| compound | symmetry | system | functional | remark | result |
|---|---|---|---|---|---|
| SnGe₄ | C2/m, #12 | - | WC | - | electronic DOS in a window of about ±0.4 eV centered on the Fermi energy 0.054 states/eV per atom |
| MoTaS₃Se | P3m1, #156 | neutral Se-on-S antisite defect (Se_S) (site 2 of 3), 24-atom cell | PBE+D3(BJ) | doubtful | electronic DOS in a window of about ±0.4 eV centered on the Fermi energy 0.349 states/eV per atom |
| Cd₂Mg₂SeTe₃ | Pmmm, #47 | neutral Cd-on-Mg antisite defect (Cd_Mg), 32-atom cell | AM05 | - | electronic DOS in a window of about ±0.4 eV centered on the Fermi energy 0.176 states/eV per atom |
| GaInPSb | R3m, #160 | Cd dopant on a Ga site (Cd_Ga), 14.3% Cd | PBEsol | - | electronic DOS in a window of about ±0.4 eV centered on the Fermi energy 0.142 states/eV per atom |
| NbTiO₄ | Cm, #8 | - | r2SCAN+rVV10 | doubtful | electronic DOS in a window of about ±0.4 eV centered on the Fermi energy 0.374 states/eV per atom |
| Cr3Co3Ir2 | P-6m2 | Mo substituting for Co, 1 in 9 | PBE | doubtful: the average over energy may be far from the value at the Fermi level itself, and can even change the other way | electronic DOS in a window of about ±0.4 eV centered on the Fermi energy 1.089 states/eV per atom |
| Hf₂CrCN₂ | P3m1, #156 | - | PBEsol | - | electronic DOS in a window of about ±0.4 eV centered on the Fermi energy 0.247 states/eV per atom; spin polarization near the Fermi level -8.93 %; largest on-site spin moment 1.779 μ_B |
| half-Heusler CuCdSb | - | neutral Cd-on-Cu antisite defect (Cd_Cu), 24-atom cell | PBE | doubtful: the k-mesh, or the interpolation on it, may be too coarse | electronic DOS in a window of about ±0.4 eV centered on the Fermi energy 0.292 states/eV per atom |
| Cu2OSe | P-4m2 | F substituting for O, 25% F | PBE | - | electronic DOS in a window of about ±0.4 eV centered on the Fermi energy 0.416 states/eV per atom |
| Pt₂Ir₂GeSi₃ | Pm, #6 | - | PBEsol | - | electronic DOS in a window of about ±0.4 eV centered on the Fermi energy 0.167 states/eV per atom |
| Pb₃Ba | R3̄m, #166 | - | PBEsol | - | electronic DOS in a window of about ±0.4 eV centered on the Fermi energy 0.507 states/eV per atom |
| MnV₃Ta₂ | R3̄m, #166 | Fe dopant on a vanadium site (Fe_V), 1 in 12 | r2SCAN | - | electronic DOS in a window of about ±0.4 eV centered on the Fermi energy 0.628 states/eV per atom |
| 1T''-niobium ditelluride | - | - | PBE+D3(BJ) | - | electronic DOS in a window of about ±0.4 eV centered on the Fermi energy 0.411 states/eV per atom |
| B2 ZrOs | - | neutral vacancy on the Zr sublattice (V_Zr), 32-atom cell | PBE | - | electronic DOS in a window of about ±0.4 eV centered on the Fermi energy 0.329 states/eV per atom |
| NbSi3C4 | P3m1 | neutral C vacancy (site 2 of 4), 32-atom cell | PBEsol | - | electronic DOS in a window of about ±0.4 eV centered on the Fermi energy 0.320 states/eV per atom |
| Al₅AuW₂ | P4/mmm, #123 | neutral vacancy on the Au sublattice (V_Au), 32-atom cell | PBEsol | - | electronic DOS in a window of about ±0.4 eV centered on the Fermi energy 0.320 states/eV per atom |
| Si2CGe | P-4m2 | - | LDA | - | electronic DOS in a window of about ±0.4 eV centered on the Fermi energy 0.187 states/eV per atom |
| CuTi₂ | I4/mmm, #139 | Au dopant on a Cu site (Au_Cu), 20% Au | SCAN | - | electronic DOS in a window of about ±0.4 eV centered on the Fermi energy 0.669 states/eV per atom |
| Hf₄S₂Se₃Te₃ | P3m1, #156 | - | PBE | doubtful | electronic DOS in a window of about ±0.4 eV centered on the Fermi energy 0.130 states/eV per atom |
| Co₄Zr₆GeSi₅ | Cm, #8 | vanadium dopant on a Zr site (site 5 of 6), 16.7% V | PBEsol | - | electronic DOS in a window of about ±0.4 eV centered on the Fermi energy 0.718 states/eV per atom |
| MoSiO₄ | Cmmm, #65 | F dopant on an O site (F_O) (next to 1 Si), 6.25% F | PBE | doubtful: the cells may differ in a second way, such as a distortion that only some of them made, so their differences needn't come from the stated change | electronic DOS in a window of about ±0.4 eV centered on the Fermi energy 0.189 states/eV per atom |
| ThCr2Si2-type Ru₂BaAs₂ | - | P dopant on an As site (P_As), 1 in 10 | PBE | - | electronic DOS in a window of about ±0.4 eV centered on the Fermi energy 0.406 states/eV per atom |
| BiCo₃InS₂ | R3̄m, #166 | - | LDA | - | electronic DOS in a window of about ±0.4 eV centered on the Fermi energy 0.607 states/eV per atom; spin polarization near the Fermi level 1.58 %; largest on-site spin moment 0.271 μ_B |
| AgAl3 | P4/mmm | under -1% of biaxial strain in the (001) plane | LAK | - | electronic DOS in a window of about ±0.4 eV centered on the Fermi energy 0.319 states/eV per atom |